ordered Mg2.5Cd2.5Y [Pmmm], 1/1 superlattice | vdW-DF-cx | DOS near EF (about ±0.4 eV): 0.523 states/eV per atom
Zn2C3 [C2/m] | r2SCAN | orientationally averaged effective hole mass (harmonic average): 0.511 m₀
V5Cu [P4/mmm] | PBEsol | mean atomic volume: 13 Å³/atom
Cu2GeSTe2 [Imm2] | r2SCAN | DOS near EF (about ±0.4 eV): 0.304 states/eV per atom